First-principles data

WMoIrAg, (001) film, ~10 Å thick, indexed on the ordered crystal's axes, outermost Mo replaced by Ru / TM / work function 4.83 eV
MgTbNi(001) surface [Cmcm], 7.9 Å thick / DFT-PBEsol / calculated E_gap 0.00 eV
CoNi7Ge4 [Pm] / AM05 / DOS within ~0.4 eV of EF 0.492 states/eV per atom
Ta2WC3(001) surface [I4/mmm], 19.8 Å thick / r²SCAN+rVV10+SOC / DOS within ~0.2 eV of EF 0.353 states/eV per atom
MgZn2SSe2 [Cm], As on the Se site (As_{Se}) (site 3 of 4), 1 out of 8 / DFT-HSE06 (remark: doubtful) / calculated largest energy gap near the Fermi level 2.253 eV / net spin magnetic moment per cell 0.000 Bohr magnetons / max. atomic spin moment ms 0.000 Bohr magnetons
BaIr2Sn2(100) surface [P4/nmm], 4.5 Å thick / PET-MAD-S 1.6 (machine-learned potential) / surface energy per unit area 0.81 J/m²
CaH2ZnSiO5 [Cc] / r²SCAN+D3(BJ) / calculated largest energy gap near the Fermi level 4.295 eV / calculated HOMO-LUMO energy gap ΔEHL 4.295 eV
Ga2SeS [Pm] / r²SCAN+D3(BJ) / volume per atom 23.0 Å³/atom
Ti2Pd3Te8Se2 [P3m1], Nb on the Ti site (Nb_{Ti}) (next to 3 Se and 3 Te), 1 out of 6 / r²SCAN+SOC / DOS within ~0.4 eV of EF 0.568 states/eV per atom
Ba2H2BrCl3 [Pm] / DFT-PBEsol / bulk modulus B0 32 GPa
K2Au4AsPSe8 [P222] / PBEsol+D3 / hole eff. mass (directional harmonic avg.) 0.554 m0
KAl2NbO6 [C2/c], (001) surface, 5.7 Å film / DFT-r2SCAN / calculated lowest direct band-gap energy E_dir 4.373 eV
Hf2TiTaS2Te5Se [Pm] / TPSS / DOS within ~0.4 eV of EF 0.437 states/eV per atom
ScCr2AlS6 [R3], Cd on the Al site (Cd_{Al}), 1 out of 4 / TPSSh / calculated largest energy gap near the Fermi level 0.933 eV / net spin magnetic moment per cell 23 Bohr magnetons / max. atomic spin moment ms 2.998 Bohr magnetons
Sc5Ag4Al [P4/mmm] / PET-MAD-S 1.6 (machine-learned potential) (remark: without LO-TO splitting) / highest-frequency Γ mode without LO–TO splitting 284 cm⁻¹
CuInSn [F-43m] / DFT-r2SCAN / volume per atom 21.3 Å³/atom
Au3Zn5Cu3 [Cm] / PET-OMat-S (machine-learned potential) / GH 24.60 GPa / Young's modulus (Voigt–Reuss–Hill average) 68.78 GPa / Γ-point frequency of the computational cell's topmost phonon branch 179.1 cm⁻¹ / energy relative to the composition-weighted average of Au3Cu8 and Au3Zn8 in their C2/m forms -45.24 meV/atom / Poisson's ratio (Hill) 0.398 / polycrystalline longitudinal elastic wave velocity vl 3.569 km/s
Ag2CdGeS4(100) surface [I-42m], 13.9 Å thick / DFT-HSE06 / surface energy per unit area 0.62 J/m²
Y5Cu4Al [P4/mmm] / PET-OMat-S (machine-learned potential) / minimum optical phonon frequency ω_min at the Γ point (imaginary modes negative) 46.44 cm⁻¹
Rb2NaTlF6 [Fm-3m], neutral Tl vacancy defect (Vac_{Tl}), pure-element reservoirs, 40-atom supercell / DFT-r2SCAN (remark: doubtful: the cell's symmetry or starting geometry may have kept it from a lower structure) / E_form 11.18 eV
IrCu3(10-10) surface [P63/mmc], 13.4 Å thick / DFT-HSE06 / calculated E_gap 0.00 eV
Ba3CaRu4O12 [Amm2] / DFT-PBEsol / density ρ 7.064 g/cm^3 / mean nearest-neighbour (NN) spacing 2.109 Å / a 7.890 Å / unit cell dimension b 7.916 Å / lattice parameter c 7.891 Å / average distance d_avg from Ca to the 8 nearest atoms 2.617 Å
La2STe2(100) surface [Cmc21], 9.0 Å thick / DFT-HSE06 / ionisation energy 4.84 eV
Mg3Y3CuGe2(10-10) surface [P-62m], 6.2 Å thick / DFT-r2SCAN (remark: doubtful) / DOS within ~0.2 eV of EF 0.553 states/eV per atom